Compound	Symmetry	Case	Functional	Remark	Result
α-Al2O3	R-3c	V on Al's site, charge +2, no free-carrier scattering, averaged over directions	r2SCAN + T-matrix and Boltzmann transport	this method missed its lab check on dopants that give free carriers; the defect's scattering is probably a little low	threshold defect concentration (lowering the lattice thermal conductivity at 300 K by 10%) 4.5e+19 cm⁻³; threshold defect concentration (lowering the lattice thermal conductivity at 300 K by 50%) 8.8e+20 cm⁻³
cubic ZnTe	-	B on Zn's site, charge +1, no free-carrier scattering	r2SCAN + T-matrix and Boltzmann transport	this method missed its lab check on dopants that give free carriers; the defect's scattering is probably a little low	threshold defect concentration (lowering the lattice thermal conductivity at 300 K by 10%) 3.4e+19 cm⁻³; threshold defect concentration (lowering the lattice thermal conductivity at 300 K by 50%) 5.2e+20 cm⁻³
zinc-blende Ge0.5Si0.5	-	substitutional Co impurity at the Ge site (CoGe), modeled as ordered, uncharged defect, 1 unpaired e⁻	r2SCAN + T-matrix and Boltzmann transport	this method missed its lab check; leaves out scattering by the defect's spin or reorientation; rough, as its electronic state depends on the k-points; the real, disordered material conducts heat much less well	threshold defect concentration (lowering the lattice thermal conductivity at 300 K by 10%) 6.1e+17 cm⁻³; threshold defect concentration (lowering the lattice thermal conductivity at 300 K by 50%) 1.9e+19 cm⁻³
β-Si3N4	P63/m	substitutional C impurity at the N site (CN), 2c N site (threefold axis), q = +1, C off-site, no free-carrier scattering, direction-averaged	PBEsol (partly with r2SCAN force constants) + T-matrix and Boltzmann transport	the same calculation in r2SCAN missed its lab check on dopants that give free carriers; the defect's scattering is probably a little low; this method makes the pure crystal's conductivity far too high; a defect's relative effect may be much too large	threshold defect concentration (lowering the lattice thermal conductivity at 300 K by 10%) 1.8e+19 cm⁻³; threshold defect concentration (lowering the lattice thermal conductivity at 300 K by 50%) 3.1e+20 cm⁻³
AlSb	F-43m	substitutional Mn impurity at the Al site (MnAl), q = -1, 2S = 5, no scattering by free electrons or holes	PBEsol (partly with r2SCAN force constants) + T-matrix and Boltzmann transport	the same calculation in r2SCAN missed its lab check on dopants that give free carriers; the defect's scattering is probably a little low; leaves out scattering by the defect's spin or reorientation	threshold defect concentration (lowering the lattice thermal conductivity at 300 K by 10%) 1e+19 cm⁻³; threshold defect concentration (lowering the lattice thermal conductivity at 300 K by 50%) 1.7e+20 cm⁻³
3C-SiC	F-43m	substitutional Mg impurity at the C site (MgC), neutral, Mg relaxed off-center, resembling a vacancy-interstitial pair	HSE06 (partly with r2SCAN force constants) + T-matrix and Boltzmann transport	the same calculation in r2SCAN missed its lab check; may not be converged in the phonon mesh; from a small supercell, whose images affect the defect strongly	threshold defect concentration (lowering the lattice thermal conductivity at 300 K by 10%) 1.9e+18 cm⁻³; threshold defect concentration (lowering the lattice thermal conductivity at 300 K by 50%) 3.3e+19 cm⁻³
ZnInGaO4	R3m	substitutional Y impurity at the Zn site (YZn), orientationally averaged, ordered configuration, +1 charge state, without scattering by free carriers	HSE06 (partly with r2SCAN force constants) + T-matrix and Boltzmann transport	the same calculation in r2SCAN missed its lab check on dopants that give free carriers; the defect's scattering is probably a little low; the real, disordered material conducts heat much less well	threshold defect concentration (lowering the lattice thermal conductivity at 300 K by 50%) 9.5e+20 cm⁻³
sphalerite ZnSe	-	substitutional N impurity at the Se site (NSe), -1 charge state, excluding phonon scattering by free carriers	r2SCAN + T-matrix and Boltzmann transport	this method missed its lab check on dopants that give free carriers; the defect's scattering is probably a little low	threshold defect concentration (lowering the lattice thermal conductivity at 300 K by 10%) 3.8e+19 cm⁻³; threshold defect concentration (lowering the lattice thermal conductivity at 300 K by 50%) 7.2e+20 cm⁻³
zinc-blende AlAs	-	substitutional Ni impurity at the Al site (NiAl), charge-neutral, N↑ − N↓ = 3	PBEsol (partly with r2SCAN force constants) + T-matrix and Boltzmann transport	the same calculation in r2SCAN missed its lab check; leaves out scattering by the defect's spin or reorientation	threshold defect concentration (lowering the lattice thermal conductivity at 300 K by 10%) 1.7e+19 cm⁻³; threshold defect concentration (lowering the lattice thermal conductivity at 300 K by 50%) 2.4e+20 cm⁻³
zinc-blende BP	F-43m	Y on B's site, charge +2, Y relaxed off the site, no free-carrier scattering	r2SCAN + T-matrix and Boltzmann transport	this method missed its lab check on dopants that give free carriers; rough, as its electronic state depends on the k-points; rough, as an atom is too loosely held to be harmonic; sensitive to a small gap between the defect's levels; its structure depends on the supercell's size	threshold defect concentration (lowering the lattice thermal conductivity at 300 K by 10%) 9.2e+17 cm⁻³; threshold defect concentration (lowering the lattice thermal conductivity at 300 K by 50%) 1.6e+19 cm⁻³
m-HfO2	-	substitutional Se impurity at the O site (SeO), threefold-coordinated O site, neutral charge state, Se relaxed off-site, directionally averaged	PBEsol (partly with r2SCAN force constants) + T-matrix and Boltzmann transport	the same calculation in r2SCAN missed its lab check; the host's anharmonic force constants fit less well than usual	threshold defect concentration (lowering the lattice thermal conductivity at 300 K by 10%) 4e+19 cm⁻³; threshold defect concentration (lowering the lattice thermal conductivity at 300 K by 50%) 6.4e+20 cm⁻³
bixbyite In2O3	Ia-3	substitutional As impurity at the O site (AsO), q = +3, As displaced from the lattice site on relaxation, similar to a vacancy–interstitial complex, without phonon–carrier scattering	r2SCAN + T-matrix and Boltzmann transport	this method missed its lab check on dopants that give free carriers; the defect's scattering is probably a little low	threshold defect concentration (lowering the lattice thermal conductivity at 300 K by 10%) 8.2e+18 cm⁻³; threshold defect concentration (lowering the lattice thermal conductivity at 300 K by 50%) 1.5e+20 cm⁻³